DFT results

compound	space group	functional	result
EuI8Sn3	R-3m	r²SCAN+rVV10	volume 41.3 Å³/atom
AuC2GeTi4	P-6m2	r2SCAN	interband ε2 (0.5 eV) 44; interband ε2 (0.75 eV) 50; interband ε2 (1 eV) 55; interband ε2 (1.25 eV) 32; interband ε2 (1.5 eV) 24; interband ε2 (2 eV) 17
Ga8MnZr2	P4/mmm	r2SCAN	calculated band gap 0.00 eV
Bi25VO40	C2	r2SCAN	field gradient Vzz (V) 0.153 ×10²¹ V/m²; field gradient's asymmetry (V) 0.86; quadrupole coupling size (V) 0.192 MHz; highest NQR line (V) 0.038 MHz
NiTeO2	R-3m	HSE06	sizes of the largest moments within atomic spheres (Ni) 1.70 μB
Na6Se7Sn2	C2/c	r²SCAN+rVV10	hole mass (at 22° from [10−1]) 0.63 m_e; hole mass (along b) 7.0 m_e; hole mass (at 6° from [101]) 7.6 m_e
At2OPa	R3m	r²SCAN+rVV10	electron mass (in the ab plane) 0.30 m_e
AsBr6K2Li	R-3	r²SCAN+rVV10	distance to the next valence band 0.38 eV
CaNb3S6	P6_322	r2SCAN	interband ε2 (3 eV) 9.0; interband ε2 (5 eV) 11
Cl6GeHgTl2	P-1	r²SCAN+rVV10	calculated band gap 1.15 eV
P2Pd7Te2Zn	I4/mmm	r2SCAN	width of hyperbolic range 0.00 eV; mean interband ε2 from 800 to 2500 nm 40
Rh6VZn	P4/mmm	r2SCAN	states at the Fermi level 1.06 per eV per atom
Ni2SnTe2	P6_3/mmc	r²SCAN+rVV10	colour CIELAB (L*) 76; colour CIELAB (a*) -3; colour CIELAB (b*) -2; colour CIELAB (C*) 4
NiSiF6·6H2O	R-3	r²SCAN+U+rVV10	nearest neighbours (H–O) 0.97 Å; nearest neighbours (Si–F) 1.69 Å; nearest neighbours (Ni–O) 2.05 Å
KAg2LaCl6	R3	r²SCAN+rVV10	mean Bader charge (K) 0.87 e; mean Bader charge (Ag) 0.62 e; mean Bader charge (La) 2.13 e; mean Bader charge (Cl) -0.70 e
CoMo4V5	P4/mmm	r2SCAN	wavelength (dip in reflectance) 430 nm; reflectance (dip in reflectance) 57 %